Formula	Case	Functional	Remark	Vineyard attempt frequency (across [010]) [THz]	Magnitude of the saddle's imaginary frequency (across [010]) [THz]
Si vacancy on the Si-terminated C40-NbSi2(10-11) surface	surface atoms displaced to the lowest-energy structure found in the as-cut cell	r2SCAN meta-GGA	not checked against measurements; its lowest form is 2 × Si vacancy plus Si adatom; a lower path may exist; this form of the face wouldn't be stable in equilibrium	280	3.0